Simulation summary

Calculations on MgZnCd2Te3Se [Cm, #8] with PBEsol yield a formation energy of -0.5 eV per atom.

Calculations on GaAlSe3 [Cc, #9] with HSE06 yield a formation energy of -0.8 eV per atom.

With PBEsol, we obtain for Ba3GeO [Imma, #74] a formation energy of -1.4 eV per atom.

With rVV10, we obtain for Ir3PtAl4 [P4/mmm, #123] (remark: doubtful: it includes the strain energy of another functional's geometry) a formation energy of -0.9 eV per atom.